First-principles data

r2SCAN+rVV10 gives CaSnBr4 (space group C2/m) (remark: without LO-TO splitting) an ω_max(Γ) of 217 cm^-1. r2SCAN predicts that Ge3Nb3N4O6 (space group Amm2) (lattice parameters set to Zr3Nb3N4O6 values) has a mean nearest-neighbour distance of 2.011 angstrom and a mean bond length between the Ge site and its 6 nearest neighbours of 2.133 angstrom. HSE06 gives the strontium copper antimonide Sr2CuSb (space group Fm-3m) an atomic volume of 30.6 Å³ per atom. r2SCAN gives intermetallic HfScZn4 (space group P6_3mc) a bulk modulus B of 106 GPa.